Calculated properties

NaCl-type NpP | LDA | elastic constant C12 10.38 GPa | elastic constant C44 18.52 GPa | largest spin moment on one atom 3.029 μB | Poisson's ratio (Hill average) 0.303; vs lab value: ordered moment = 2.3 μB (NaCl type, for Np, larger of two moments in 3+3- structure)
Cu₃Ag₄Co [P3m1, no. 156] | MACE-MPA-0 (machine-learned potential) | formation energy 0.21 eV per atom
Ga₂AsTe [P6₃/mmc, no. 194] | PBEsol+SOC (remark: doubtful) | density of states within about 0.2 eV of the Fermi level 0.397 states/eV per atom
In2AlP2As [P3m1] | r2SCAN | hole mass (harmonic mean over directions) 0.214 m_e
TiZnF₆ [Fm-3m, no. 225], at 4 GPa | PBEsol | volume 14.1 Å³ per atom
BiInK₂I₆ [R3, no. 146] | PET-MAD-S 1.6 (machine-learned potential) | lowest optical phonon at the zone centre (negative if imaginary) 26.26 cm⁻¹
Bi₂AsTe [R-3m, no. 166] | PET-OMat-S (machine-learned potential) (remark: without LO-TO splitting) | highest zone-center phonon 131 cm⁻¹
Nb3Zn2 [I4/mmm], on the lattice of Nb3Au2 | SOGGA | density of states within about 0.2 eV of the Fermi level 0.813 states/eV per atom
ordered Ge₁.₅Si₁.₅C₂ [R3m, no. 160] | SevenNet-l3i5 (machine-learned potential) | bulk modulus 119 GPa
RbTe [P-62m], at 1 GPa | r2SCAN | hole mass (harmonic mean over directions) 1.273 m_e
GaPd₄Pt₄ [I4/mmm, no. 139] | MACE-MPA-0 (machine-learned potential) (remark: without LO-TO splitting) | highest zone-center phonon 192 cm⁻¹
monoclinic NbAlO₄ [C2/m, no. 12] | GW (G₀W₀@HSE06) | computed band gap 6.20 eV